Calculated properties

Zr3RuAl3Si2 (P-62m, hexagonal) | DFT (r2SCAN) | plasma frequency: 2.85 eV | RMS Fermi velocity: 3.19 ×10⁵ m/s | product of electrical resistivity ρ and carrier mean free path λ: 22.8 ×10⁻¹⁶ Ω m² | minimum unscreened plasma frequency: 2.76 eV | Drude plasma energy (maximum over directions): 3.02 eV | electrical resistivity times electron mean free path (ρ·λ) for transport along the best axis: 16.0 ×10⁻¹⁶ Ω m²
Ti3Mo3Ga2 (R32) | DFT (r2SCAN) | DOS at EF: 0.92 per eV per atom
La4GeP2S (P2/m) | r²SCAN+rVV10 | principal EFG component Vzz at the Ge site: 2.40 ×10²¹ V/m² | η of the EFG at Ge: 0.59 | magnitude of e²qQ/h at the Ge site: 11.4 MHz | highest NQR transition frequency for Ge: 1.84 MHz | principal EFG component Vzz at the S site: -1.02 ×10²¹ V/m² | η of the EFG at S: 0.22
Pd6Au3Ga (P21/m, monoclinic) | DFT (r2SCAN) | average Bader volume per Pd atom: 15.3 Å^3 | average Bader volume per Au atom: 17.6 Å^3 | average Bader volume per Ga atom: 11.1 Å^3
C10H12N4O (P2/c) | r²SCAN+rVV10 | volume: 9.0 A^3/atom
Sc8C3N (R-3m) | DFT (r2SCAN) | average Bader volume per Sc atom: 13.5 Å^3 | average Bader volume per C atom: 18.6 Å^3 | average Bader volume per N atom: 15.7 Å^3
Na6MnSe4 (P63mc) | r²SCAN+rVV10 | net magnetization: 0.00 μ_B/atom
La2Au6Zn (P-3m1) | DFT (r2SCAN) | interband contribution to ε2 at 3 eV: 5.6 | interband contribution to ε2 at 5 eV: 7.8